Simulation summary

LAK on r2SCAN geometries predicts that a Zn atom (neighbours O at 1.90, 1.91, 1.99 and 2.03 Å; nearest metal Zn at 2.86 Å; 4.37 Å from the defect) at an O vacancy holding two H (charge +1; as two H on metals; the missing O was bonded to 3 In and 1 Zn; nearest metals Zn at 1.7 Å, In at 2.3 Å, In at 2.3 Å, In at 2.5 Å and Zn at 3.0 Å) in am-InGaZnO4 (remark: a learned potential made the glass; the structure isn't a minimum in HSE06; this form is never the stable one in HSE06) has a site-projected s spin magnetisation (PAW sphere) of 0.001 electrons, a p spin population ρp inside the atom's PAW sphere of 0.003 electrons and a d-orbital spin population in the atom's PAW sphere of 0.004 electrons.